bare W(110) slab, bis(ethylbenzene)molybdenum adsorbed on a full inhibitor layer of 3-hexyne (bound by hexyne → C6H9* + ½ H2; 3.4 per nm²), less one molecule per cell,, 1.48 nm² cell, gas at 10 Pa by transition-state theory on r2SCAN+rVV10 (remark: not checked against measurements; a structure isn't fully relaxed; with estimated vibrations) → log10 of the equilibrium site occupancy (fraction of sites) by the intact molecule at 250 °C, neglecting reactions -5.2
bare Ru(0001) slab, bis(ethylcyclopentadienyl)ruthenium adsorbed on a full inhibitor layer of pentanenitrile (bound by BuCN → C5H8N* + ½ H2; 2.5 per nm²), less one molecule per cell,, 1.57 nm² cell, gas at 10 Pa by transition-state theory on r2SCAN+rVV10 (remark: not checked against measurements; with estimated vibrations) → log10 of the equilibrium site occupancy (fraction of sites) by the intact molecule at 250 °C, neglecting reactions -3.1
amorphous Si3N4 surface with 4.3 NH2 nm⁻² and 4.3 NH nm⁻², HfI4 adsorbed, 1.16 nm² cell, gas at 10 Pa by transition-state theory on r2SCAN+rVV10 (remark: not checked against measurements; includes a surface proton's move; one patch of a glass that a learned potential made; the slab has a lower form) → log10 of the equilibrium site occupancy (fraction of sites) by the intact molecule at 250 °C, neglecting reactions 0.0
a-SiO2 (4.1 OH/nm²), tricarbonyl(1,3-cyclohexadiene)ruthenium adsorbed on a full inhibitor layer of butylphosphonic acid (bound by BuPO3H2 + OH* → PC4H10O3* + H2O; 3.4 per nm²), 1.45 nm² cell, gas at 10 Pa by transition-state theory on optB88-vdW//r2SCAN+rVV10 (remark: not checked against measurements; one patch of a glass that a learned potential made; the slab has a lower form; with estimated vibrations) → log10 of the equilibrium site occupancy (fraction of sites) by the intact molecule at 250 °C, neglecting reactions -6.5
bare Cu(111), tetrakis(dimethylamido)hafnium adsorbed on a full inhibitor layer of 1-octanethiol (bound by OctSH → C8H17S* + ½ H2; 6.1 per nm²), less one molecule per cell,, 1.48 nm² cell, gas at 10 Pa by transition-state theory on rev-vdW-DF2//r2SCAN+rVV10 (remark: not checked against measurements; with estimated vibrations) → log10 of the equilibrium site occupancy (fraction of sites) by the intact molecule at 250 °C, neglecting reactions -11.0
TiN(100) (clean surface), Mo(C6H6)2 adsorbed on a full inhibitor layer of butanethiol (bound by BuSH → C4H9S* + ½ H2; 5.6 per nm²), 1.78 nm² cell, gas at 10 Pa by transition-state theory on r2SCAN+rVV10 (remark: not checked against measurements; a structure isn't fully relaxed; its electronic state is in doubt; the reference layer relaxed to a lower form; with estimated vibrations) → log10 of the equilibrium site occupancy (fraction of sites) by the intact molecule at 250 °C, neglecting reactions -10.0
a-Al2O3 (7.2 OH/nm²), MoOF4 adsorbed on a full inhibitor layer of aniline (bound by aniline + OH* → C6H6N* + H2O; 4.5 per nm²), less one molecule per cell,, 1.11 nm² cell, gas at 10 Pa by transition-state theory on r2SCAN+rVV10 (remark: not checked against measurements; one patch of a glass that a learned potential made; the adsorbed precursor has a lower state, perhaps behind a barrier; the slab has a lower form; with estimated vibrations) → log10 of the equilibrium site occupancy (fraction of sites) by the intact molecule at 400 °C, neglecting reactions -5.3